A 2D slab of moly disulfide was studied in HSE06, where its ionization potential equals 6.41 eV.
Within LDA, PdNiP [P$\bar{6}$2m] is found to have a theoretical VBM–CBM gap of 0.00 eV.
Within GFN1-xTB (tight binding), Sn$_3$Ge$_2$ [P4/mbm] (+1% uniaxial strain along [110], other dimensions held) is found to have a strain energy E$_s$ of 0.935 meV atom⁻¹ and an axial stress under uniaxial loading (tensile positive) of 1.817 GPa.
Within PBEsol, LiMnRhO$_4$ [Imma] is found to have a unit cell dimension a of 5.715 angstrom, a unit cell dimension b of 6.075 angstrom, a unit-cell edge length c of 8.180 angstrom, a ρ$_{calc}$ of 5.351 g/cm3, a ⟨d$_{NN}$⟩ of 1.927 angstrom and a shortest bond length from Mn to its first coordination sphere of 1.896 angstrom.
Within HSE03, rhombohedral lanthanum oxide fluoride [R$\bar{3}$m] is found to have a theoretical VBM–CBM gap of 5.65 eV.
Ge$_2$N$_2$O [Cmc2$_1$] (-1.5% uniaxial strain along [001]) was studied in vdW-DF-C09, where its electron effective mass equals 0.32 mₑ.
NiCu$_2$Zn [P4/mmm] (+0.8% uniaxial strain along [110]) was studied in optB88-vdW, where its theoretical VBM–CBM gap equals 0.00 eV.
CsAg$_2$Cl$_3$ [Cmcm] was studied in PBEsol, where its cell volume per atom equals 29.6 Å³/atom.
CuSbOS [R3m] (at 4 GPa) was studied in PBE, where its cell volume per atom equals 16.8 Å³/atom.
CdZnTe$_2$ [Pmm2] (+1% biaxial strain in the (001) plane) was studied in PBEsol, where its theoretical VBM–CBM gap equals 0.75 eV.
Within PBEsol, WTiCN [P$\bar{3}$m1] (-1.5% biaxial strain in the (0001) plane) is found to have an electronic DOS g(E$_F$) of 0.672 states/eV per atom, a strain energy E$_s$ of 7.682 meV atom⁻¹ and an average in-plane normal stress (+ tensile, − compressive) of -8.445 GPa.
Experimentally, PdMnSb (F-43m) has a saturation moment per atom of 1.32 μB (C1b). Within r2SCAN+rVV10, half-Heusler PdMnSb [F-43m] is found to have a net magnetization of 1.41 μB/atom.